Computed values

[PBEsol] NbO in Pm-3m, H substituting for O, 1 in 12: lattice constant a = 4.183 angstrom, average nearest-neighbor distance at the 4-coordinate dopant site = 2.048 angstrom, relative variation of the volume per atom = -0.566 %
[r2SCAN] ScInGe2O7 in C2: lattice constant a = 6.658 angstrom, cell parameter along the b axis = 8.752 angstrom, c = 4.924 angstrom
[HSE06] Ba2InTaO6 in Fm-3m, Ca substituting for Ba, 12.5% Ca: lattice constant a = 8.268 angstrom, average nearest-neighbor distance at the 12-coordinate dopant site = 2.902 angstrom, relative variation of the volume per atom = -0.798 %
[r2SCAN] Zn2Ag2Au3 in C2/m, no. 12: lattice constant a = 9.007 angstrom, cell parameter along the b axis = 4.050 angstrom, c = 6.449 angstrom
[r2SCAN+D3(BJ)] InBiSb2Te6 in Pm, no. 6: lattice constant a = 7.423 angstrom, cell parameter along the b axis = 4.301 angstrom, c = 10.58 angstrom, D_calc = 6.726 g cm⁻³, nearest-neighbor distance averaged over all atoms = 2.998 angstrom, angle between the a and c axes of the conventional cell = 103.0 deg
[r2SCAN] Ga2BaSe2Te2 in Cccm, no. 66: lattice constant a = 6.581 angstrom, cell parameter along the b axis = 11.92 angstrom, c = 11.80 angstrom
[r2SCAN] Sc3In5 in Cmmm: lattice constant a = 8.893 angstrom, cell parameter along the b axis = 8.980 angstrom, c = 4.511 angstrom
[r2SCAN] Al4Y5La in P4/mmm, no. 123: lattice constant a = 3.586 angstrom, c = 20.16 angstrom
[r2SCAN] PtLa2N2 in Fmmm, no. 69: lattice constant a = 5.287 angstrom, cell parameter along the b axis = 5.287 angstrom, c = 12.77 angstrom, D_calc = 9.322 g cm⁻³, nearest-neighbor distance averaged over all atoms = 2.210 angstrom, mean interatomic distance between platinum and its 2 nearest neighbouring atoms = 2.100 angstrom
[PBEsol] GaNi5Ir2 in Fmmm, no. 69: lattice constant a = 5.148 angstrom, cell parameter along the b axis = 7.130 angstrom, c = 10.23 angstrom, D_calc = 13.22 g cm⁻³, nearest-neighbor distance averaged over all atoms = 2.512 angstrom, shortest interatomic distance = 2.496 angstrom
[r2SCAN] hexagonal perovskite NiBaO3, Ga_Ni, substituted fraction x = 1/6: lattice constant a = 5.655 angstrom, c = 4.826 angstrom, average nearest-neighbor distance at the 6-coordinate dopant site = 1.985 angstrom, relative variation of the volume per atom = 1.185 %
[r2SCAN] GaIn3As4 in Pmm2, no. 25: lattice constant a = 4.237 angstrom, cell parameter along the b axis = 8.491 angstrom, c = 5.996 angstrom
[r2SCAN] Sn3Pb4Se7 in C2/m, no. 12, Sb_Pb (site 2 of 2), substituted fraction x = 1/12 (remark: doubtful: the cells may differ in a second way, such as a distortion that only some of them made, so their differences needn't come from the stated change): lattice constant a = 7.460 angstrom, cell parameter along the b axis = 4.264 angstrom, c = 25.34 angstrom, average nearest-neighbor distance at the 6-coordinate dopant site = 2.980 angstrom, relative variation of the volume per atom = 0.302 %
[r2SCAN+D3(BJ)] InBi3Se6 in Cm, no. 8, Ge_Bi (site 1 of 3), substituted fraction x = 1/9: lattice constant a = 7.037 angstrom, cell parameter along the b axis = 4.069 angstrom, c = 19.46 angstrom, average nearest-neighbor distance at the 6-coordinate dopant site = 2.853 angstrom, relative variation of the volume per atom = -1.483 %
[r2SCAN] BiAg6Mg in P-6m2, no. 187: lattice constant a = 6.081 angstrom, c = 4.794 angstrom
[r2SCAN] Cu3AgCo in I4mm, no. 107: lattice constant a = 2.611 angstrom, c = 18.46 angstrom
[PBEsol] hexagonal Gd2O3 in P-3m1, no. 164, Se_O (4-fold site), substituted fraction x = 1/18: lattice constant a = 3.790 angstrom, c = 5.893 angstrom, average nearest-neighbor distance at the 4-coordinate dopant site = 2.674 angstrom, relative variation of the volume per atom = 5.855 %
[r2SCAN] Sn3In3Au4Sb2 in Cm, no. 8: lattice constant a = 8.322 angstrom, cell parameter along the b axis = 4.579 angstrom, c = 16.11 angstrom
[r2SCAN] GaIn3Sc2N6 in Cm, no. 8, O_N (site 6 of 6), substituted fraction x = 1/24: lattice constant a = 10.15 angstrom, cell parameter along the b axis = 4.567 angstrom, c = 6.427 angstrom, average nearest-neighbor distance at the 6-coordinate dopant site = 2.332 angstrom, relative variation of the volume per atom = 0.653 %
[r2SCAN] Al2Ag2S3Se in C2, no. 5, Cd_Ag, substituted fraction x = 1/8: lattice constant a = 11.90 angstrom, cell parameter along the b axis = 5.749 angstrom, c = 5.918 angstrom, average nearest-neighbor distance at the 4-coordinate dopant site = 2.742 angstrom, relative variation of the volume per atom = 0.822 %
[r2SCAN] Ba2SiSe5 in Cm, no. 8: lattice constant a = 8.689 angstrom, cell parameter along the b axis = 10.55 angstrom, c = 6.815 angstrom
[PBEsol] IrCoGa2 in P4/mmm: lattice constant a = 2.947 angstrom, c = 5.817 angstrom
[r2SCAN] Al7Ag2Y3 in C2/m, no. 12, Sn_Al (6-fold site), substituted fraction x = 1/21: lattice constant a = 9.607 angstrom, cell parameter along the b axis = 5.546 angstrom, c = 9.366 angstrom, average nearest-neighbor distance at the 6-coordinate dopant site = 2.832 angstrom, relative variation of the volume per atom = 0.967 %
[r2SCAN] AgLa2Sr in P4mm, no. 99: lattice constant a = 3.837 angstrom, c = 9.566 angstrom
[r2SCAN] Ni3Co2Si10 in I4/mmm, no. 139, Al_Si (site 3 of 3), 2.5% Al-doped: lattice constant a = 3.781 angstrom, c = 26.68 angstrom, average nearest-neighbor distance at the 4-coordinate dopant site = 2.363 angstrom, relative variation of the volume per atom = 0.282 %
[r2SCAN] TaIr in Pmma, Nb substituting for Ta (site 2 of 2), 4.17% Nb (remark: doubtful: the cells may differ in a second way, such as a distortion that only some of them made, so their differences needn't come from the stated change): lattice constant a = 13.80 angstrom, cell parameter along the b axis = 2.872 angstrom, c = 4.815 angstrom, average nearest-neighbor distance at the 12-coordinate dopant site = 2.842 angstrom, relative variation of the volume per atom = 0.260 %
[PBEsol] LiSbO2 in P21/m: lattice constant a = 5.084 angstrom, cell parameter along the b axis = 4.036 angstrom, c = 6.146 angstrom, D_calc = 4.645 g cm⁻³, nearest-neighbor distance averaged over all atoms = 1.928 angstrom, angle between the a and c axes of the conventional cell = 114.4 deg
[r2SCAN] chalcopyrite InAgS2, Y_Ag, substituted fraction x = 1/8: lattice constant a = 5.942 angstrom, c = 11.55 angstrom, average nearest-neighbor distance at the 4-coordinate dopant site = 2.625 angstrom, relative variation of the volume per atom = 3.536 %
[r2SCAN] In4P3As in P3m1, no. 156, Sn_In (site 4 of 8), substituted fraction x = 1/24: lattice constant a = 4.216 angstrom, c = 27.62 angstrom, average nearest-neighbor distance at the 4-coordinate dopant site = 2.634 angstrom, relative variation of the volume per atom = 0.588 %
[PBEsol] CuPt3Co2 in P4/mmm, no. 123: lattice constant a = 2.685 angstrom, c = 10.88 angstrom, D_calc = 16.24 g cm⁻³, nearest-neighbor distance averaged over all atoms = 2.607 angstrom, shortest interatomic distance = 2.588 angstrom
[r2SCAN] In3Al3As4Sb2 in Cm: lattice constant a = 15.87 angstrom, cell parameter along the b axis = 4.260 angstrom, c = 10.21 angstrom
[HSE06] double perovskite OsScCa2O6 (remark: not the ground state): lattice constant a = 5.448 angstrom, cell parameter along the b axis = 5.604 angstrom, c = 9.492 angstrom